First-principles data

a free-standing (100) slab of monoclinic (P21/c) HfO$_2$ with 6 cation layers (after adsorption of 2 NH$_3$ per 27 Å² on each of the two surfaces) was studied in one-shot HSE06 on r²SCAN+rVV10 orbitals and geometries (remark: this method missed its lab check; sensitive to the arrangement of H; the k-mesh can miss a band edge), where its IE from the bulk valence band edge (two-face mean) equals 5.18 eV. Within HSE06 on r²SCAN+rVV10 geometries, a free-standing (100) slab of monoclinic (P21/c) ZrO$_2$ with 6 cation layers (after adsorption of 3 H$_2$O per 28 Å² on each of the two surfaces) (remark: not checked against measurements; some molecules are loosely bound and turn easily; sensitive to the arrangement of H; the k-mesh can miss a band edge) is found to have an ionisation energy (mean of both faces) of 7.34 eV, an average electron affinity (EA) of the top and bottom surfaces of 1.95 eV and a calculated electronic band gap (counting any surface states) of 5.39 eV. a free-standing (001) film of 6 cation layers cut from monoclinic (P21/c) Hf0.5Zr0.5O2 (Hf and Zr in alternate planes, with 1 HCl taken up on each face per 27 Å² cell) was studied in one-shot HSE06 on r²SCAN+rVV10 orbitals and geometries (remark: this method missed its lab check; sensitive to the arrangement of H; the k-mesh can miss a band edge), where its IP (bulk VBM, higher-vacuum-level side) equals 8.86 eV and its IP (bulk VBM, lower-vacuum-level side) equals 8.19 eV.